{"formula": "4H-CSi", "case": "defect pair of H in an interstitial position and substitutional vanadium on the Si site, 4H polytype, charge -1, spin 1/2, on the hexagonal site of Si, about Cs symmetry", "xc": "PBEsol on HSE06 geometries", "remark": "a mean over unlike nuclei or directions", "net spin on all the C atoms [electrons]": 0.01, "net spin on all the H atoms [electrons]": 0.03, "net spin on all the Si atoms [electrons]": 0.10, "net spin on all the V atoms [electrons]": 0.86}
{"formula": "monoclinic HfO₂", "case": "defect pair of substitutional Sr on the Hf site and substitutional C on the O site, charge -1, spin 1/2, on the O site with 3 Hf at a mean 2.08 Å, about C1 symmetry", "xc": "HSE06 hybrid DFT", "net spin on all the C atoms [electrons]": 0.72, "net spin on all the Hf atoms [electrons]": 0.07, "net spin on all the O atoms [electrons]": 0.21, "net spin on all the Sr atoms [electrons]": 0.00}
{"formula": "C", "sg": "Fd-3m", "case": "Ge on C's site next to interstitial C, charge +1, spin 1/2, about C1 symmetry", "xc": "r2SCAN on HSE06 geometries", "net spin on all the C atoms [electrons]": 0.99, "net spin on all the Ge atoms [electrons]": 0.01}
{"formula": "β-Ga2O3", "sg": "C2/m", "case": "C on O's site next to a vacancy of O, charge -1, spin 1/2, on the O site with 3 Ga at a mean 1.91 Å and the O site with 4 Ga at a mean 2.01 Å, about Cs symmetry", "xc": "PBEsol on HSE06 geometries", "remark": "this charge is never the stable one", "net spin on all the C atoms [electrons]": 0.05, "net spin on all the Ga atoms [electrons]": 0.58, "net spin on all the O atoms [electrons]": 0.37}